Calculated properties

Task: estimate the r2SCAN+rVV10 result for the band of the bend of HfH bonded to five C, N and O (mixed with the torsion of OH bonded to Si; one mode per cell) at the reacting site after the step O-Hf(C5H5)(NMe2)2* → O-HfH(C5H5)(NMe2)* + MeN=CH2 (earlier: HfCp(NMe2)3 binds at O-H and loses NMe2 as HNMe2) on α-cristobalite SiO₂(101) surface with 4.9 single silanol groups per nm² (simulation cell of 1.6 nm²) (remark: the product may have lower forms).
Answer: fraction of the band's vibrational character from the assigned motion 59 %